DFT results

| crystal | symmetry | system | functional | remark | result |
|---|---|---|---|---|---|
| trigonal Mg2Al2Te2Se3 | P-3m1, no. 164 | n-type carriers | HSE06+SOC | - | thermopower S with 1e+18 carriers/cm³ at 600 K -598 μV K⁻¹; thermopower S with 1e+19 carriers/cm³ at 600 K -401 μV K⁻¹; thermopower S with 1e+20 carriers/cm³ at 600 K -213 μV K⁻¹; thermopower S with 1e+21 carriers/cm³ at 600 K -68 μV K⁻¹ |
| monoclinic InSeF | C2/m, no. 12 | n-type carriers | HSE06+SOC | - | thermopower S with 1e+18 carriers/cm³ at 900 K -463 μV K⁻¹; thermopower S with 1e+19 carriers/cm³ at 900 K -269 μV K⁻¹; thermopower S with 1e+20 carriers/cm³ at 900 K -106 μV K⁻¹ |
| tetragonal Sr3SnTe4 | P4/mmm, no. 123 | hole transport | HSE06+SOC | - | thermopower S with 1e+18 carriers/cm³ at 300 K 415 μV K⁻¹; thermopower S with 1e+19 carriers/cm³ at 300 K 218 μV K⁻¹; thermopower S with 1e+20 carriers/cm³ at 300 K 51 μV K⁻¹; thermopower S with 1e+21 carriers/cm³ at 300 K 53 μV K⁻¹ |
| orthorhombic barium cerate (BaCeO3) | Pnma, no. 62 | - | r2SCAN | - | ν of the strongest IR band 363 cm^-1; intensity of the strongest IR band 1111 km/mol; total infrared intensity 6118 km/mol; frequency of the highest polar LO mode 589 cm^-1 |
| triclinic V4O5(AsO4)2 | P1, no. 1 | - | r2SCAN and HSE06 | - | frequency of the highest polar LO mode 960 cm^-1 |
| monoclinic CsGaHP3O10 | C2, no. 5 | - | r2SCAN | - | E_form -2.3 eV/atom |
| rhombohedral K2Mn(SeO3)2 | R-3m, no. 166 | 300 K | r2SCAN+U | - | median free path ℓ of the phonons that carry heat 3.3 nm; median speed of heat-carrying phonons 2.4 km s⁻¹; median relaxation time τ of the heat carriers 1.3 ps |
| monoclinic Bi3CuO6 | P2/m, no. 10 | - | r2SCAN | without LO-TO splitting | top zone-centre optical mode 598 cm^-1 |